Computed values

When In at the Σ3 (112)[1-10] symmetric tilt grain boundary in fcc Rh (one solute atom per 0.71 nm²) is calculated with DFT-r2SCAN (remark: not checked against measurements), the FS segregation energy with the solute staying at the site exposed by cleavage, substitutional site in bulk Rh as zero (negative = bound) is -0.92 eV.

We ran r2SCAN+rVV10 on Al at the CSL interface of Rh(111) with two graphene layers (0.81 nm² per solute atom, 13:16 coincidence of surface unit cells, 13.9° in-plane rotation, strain in graphene of -1.6% and -1.6%) (remark: not checked against measurements; an idealized interface, with no sites tried inside the graphene; the host has moments that may be an artifact) and found that its free-surface segregation energy from a substitutional site in bulk Rh (negative if bound) (solute on the graphene fracture surface) is 4.72 eV.

When the Rh(111)/Si-terminated 3C-SiC(111) coincidence interface containing Ta (A = 0.75 nm² per solute, coincidence lattice of 4:3 surface meshes, azimuthal rotation 30°, SiC strained by 0.7% and 0.7%) is calculated with DFT-r2SCAN (remark: not checked against measurements; an idealized interface, with no sites tried inside the SiC; the conductor would break within itself first; includes a transfer of charge that parted faces wouldn't have), the free-surface segregation energy of a solute from a substitutional site in bulk Rh to the SiC fracture surface (negative if bound) is 3.69 eV.

When Mn at the Rh(111)/TiN(001) coincidence interface (A = 1.00 nm² per solute, coincidence lattice of 16:11 surface meshes, azimuthal rotation 4.3°, TiN strained by 2.4% and -0.8%) is calculated with DFT-r2SCAN (remark: not checked against measurements; an idealized interface, with no sites tried inside the TiN; the host has moments that may be an artifact), the free-surface segregation energy of a solute from a substitutional site in bulk Rh to the Rh fracture surface (negative if bound) is -0.29 eV.